Mo₂VReTe₈ in Imm2, orthorhombic, -2% biaxial strain in the (010) plane
functional: GW (G0W0 from r²SCAN)
calculated energy gap: 0.98 eV